Simulation summary

DFT-r2SCAN run on amorphous In-Ga-Zn oxide (In:Ga:Zn = 2:3:1), In atom (neighbours O at 2.10, 2.15, 2.18, 2.18, 2.25 and 2.39 Å; nearest metal Ga at 3.07 Å; 4.1 Å from the defect) at an O vacancy with one H 6.0 Å away (charge 0; as H on metal; the missing O was bonded to 1 In and 2 Ga; the metals nearest to the vacant site are In at 2.0 Å, Zn at 2.2 Å, Ga at 2.5 Å, Ga at 3.0 Å and In at 3.1 Å) (remark: a learned potential made the glass; this form is never the stable one in HSE06) finished: l = 0 component of the spin population in the atom's PAW augmentation sphere = 0.008 electrons, p-orbital spin population in the atom's PAW sphere = 0.004 electrons, spin-up minus spin-down d occupation in the atom's PAW sphere = 0.001 electrons
binary-encounter-Bethe (BEB) theory on G0W0 levels//ωB97X-D3(BJ) run on gaseous Pt(O2CH)2, name: bis(formato)platinum (remark: not checked against measurements) finished: Maxwellian electron-impact ionization rate coefficient at Te = 2 eV = 4e-16 m³/s, Maxwellian electron-impact ionization rate coefficient at Te = 3 eV = 3.2e-15 m³/s, Maxwellian electron-impact ionization rate coefficient at Te = 5 eV = 2e-14 m³/s, Maxwellian electron-impact ionization rate coefficient at Te = 10 eV = 1.1e-13 m³/s
HSE06 on r²SCAN geometries run on amorphous In-Ga-Zn-O (In:Ga:Zn = 3:2:1), Ga atom (bonded to 5 O; 2.69 Å from the defect) at an O vacancy holding one H (charge +1; as H on metal; the missing O was bonded to 2 In, 1 Ga and 1 Zn; nearest metals In at 2.0 Å, In at 2.1 Å, Ga at 2.7 Å, Zn at 2.9 Å and Zn at 3.0 Å) (remark: such values missed their lab check; a learned potential made the glass) finished: ⁷¹Ga quadrupole coupling C_Q (eQV_zz/h) = -19.2 MHz
harmonic transition-state theory on r²SCAN+rVV10//rev-vdW-DF2 run on reaction SiH2Cl2* → SiH2Cl* + Cl* on Si-terminated MnP-type RhSi(011) (axes b < a < c) precovered with 4.4 CH2CHCH2 per nm², 1.58 nm² cell (remark: the same calculation in rev-vdW-DF2 missed its lab check on clean surfaces' barriers; the layer rearranges into a higher form than its reference, and a lower one may exist; the barrier may be too high, as the path starts above the reactants' lowest state) finished: log10 of the reverse rate constant in s⁻¹ at 300 °C, per site at unit coverages = -10.5
DFT-PBEsol run on silicon at the Σ3 (111) coherent twin boundary with a [1-10] tilt axis in fcc aluminum, 1.21 solute atoms per nm² (remark: the same calculation in r2SCAN missed its lab check; the solute's site lies off the boundary plane) finished: segregation energy at the most favorable segregation site, referenced to the lowest-energy bulk Al site (negative means segregation is favorable) = -0.02 eV
r²SCAN+rVV10 run on Si(111), with one H on each top Si atom, etch step (*Si)GeCl3 + Cl(g) → *Si• + GeCl4(g) (Cl• breaking the last Ge-Si back bond, from the Ge side), 1.15 nm² cell (remark: this method missed its lab check on barriers; semilocal DFT tends to lower or remove radicals' barriers; without the halogen atom's spin-orbit coupling) finished: apparent activation barrier relative to the separated reactants = -0.08 eV
DLPNO-CCSD(T)/CBS//B3LYP-D4 plus ωB97M-V/SMD solvation run on the aqueous cleavage of the Al-O bond of Al(OH)2(H2O)-OSi(OH)3 (a cluster model of a silicate of Al) by H2O2 (keeping its O-O bond), 3 further explicit waters, etchant at 1 mol/L, a path on which the metal first binds the new group (remark: this method missed its lab check; the metal has fewer neighbors than in many solids, so may react far more easily than its film; the metal may hold too few waters; ωB97M-V's barriers on metals are below measured ones; forms with a further bridge, which can be much lower, were left out) finished: largest free energy barrier at 25 °C measured from the reactants or any preceding minimum = 50.1 kJ/mol, log10 k (Eyring, per bond, k in s⁻¹, 25 °C, 1 M etchant) = 4.0
HSEsol run on ZrSiO4 [I4_1/amd], Y_Zr–Y_Zr center, in its lowest form at each charge (remark: the spin is unsure; not checked against measurements) finished: (-/0) acceptor level above the valence band = 0.46 eV, pressure coefficient of the energy separation from the VBM up to the (0/-1) level = -2 meV/GPa, pressure coefficient of the (0/-1) transition level relative to the conduction band, as depth below the CBM = 27 meV/GPa
transition-state theory on RPBE//r²SCAN+rVV10 run on OH-covered a-SiO2 with 4.1 OH nm⁻², reaction O-H* + O-Cu(dmap)* → (O)2Cu* + Hdmap (later ligand exchange; following O-H* + Cu(dmap)2 → O-Cu(dmap)* + Hdmap; the grafted Cu is bonded to one O of the surface; dmap = 1-dimethylamino-2-propoxo), 1.45 nm² cell (remark: r2SCAN+rVV10 missed its lab check on barriers; may be largely strain; one patch of a glass that a learned potential made; the products lie above the transition state; this method's largest rise lies between other states) finished: log10[k(100 °C)/s⁻¹], starting from the first state of the path = 10.9, log10[k(200 °C)/s⁻¹], starting from the first state of the path = 11.3, log10[k(300 °C)/s⁻¹], starting from the first state of the path = 11.6, log10[k(400 °C)/s⁻¹], starting from the first state of the path = 11.8
DD-r²SCAN run on 4H-SiC [P63mc], As on Si's site next to Cl on C's site, on the hexagonal site of Si and the quasi-cubic site of C, net spin 1 μB at charge +3 and 0 μB at charge +2 (remark: the pair isn't bound at some charges; such values missed their lab check) finished: luminescence band width at 0 K for capture of an electron by the defect with charge +3 = 0.33 eV, FWHM at 0 K of the luminescence from hole capture by a centre of charge +2 = 0.38 eV
LC-ωPBE-D3(BJ)/SMD//B3LYP-D4 run on splitting of the silicon model compound SiF3-SiH2F at the Si-Si bond by the OH⁻ anion in water, 3 further explicit waters, etchant at 1 mol/L, an alternative to the lowest path found, associative path (remark: this method missed its lab check; rough, as a constrained structure stands in for a saddle) finished: largest free energy barrier at 25 °C measured from the reactants or any preceding minimum = 98.3 kJ/mol
DFT-HSE06 run on MgO [Fm-3m], B on Mg's site next to Ti on Mg's site, charge +2, spin 1/2, about C1 symmetry, nucleus: Ti with 6 O at 1.97 to 2.15 Å, part of the defect and with the most spin (remark: transition-metal guests' couplings missed their lab check; much of the isotropic part may be the PAW potential's error; the orbital term is left out, and may be large) finished: ⁴⁷Ti isotropic hyperfine coupling constant = 43.9 MHz